DFT results

formula  symmetry  case  theory  average electron effective mass [m0]
NaCaI3 (sodium calcium iodide)  R3c  carriers: electrons  HSE06 with spin-orbit coupling where it matters  0.38
Mg2SbI  P-3m1  -  r2SCAN+rVV10  0.51
CuCrO2 (cuprous chromite)  I41/amd  -  r2SCAN+U  1.65
Tl2Ge4O9  P63/m  -  r²SCAN  0.70
Tl4TiO4  I41/a  -  r²SCAN  0.71
InGa5B2O12  P21/m  -  r²SCAN  0.33
Li11Hf10O12N9  Immm  -  r²SCAN  0.31
Pb2HgBr6  P-1  -  r²SCAN  1.08
TiSn2O4 (titanium tin oxide)  P42/mbc  -  r2SCAN+rVV10  2.03
CaSnI4 (calcium tin iodide)  Pmm2  -  r²SCAN  0.26
Tl2Zr(BO3)2  R-3m  -  r²SCAN  1.10
CsMnCrBr6  F-43m  -  r2SCAN+U+rVV10  0.44
Rb2Zr2O5 (rubidium zirconium oxide)  C2/m  -  r²SCAN  0.51
TlNbO3  C2/c  -  r²SCAN  0.80
ScSeBr  Cmcm  -  r²SCAN  1.63
spinel nickel germanate  -  -  r2SCAN+U  0.35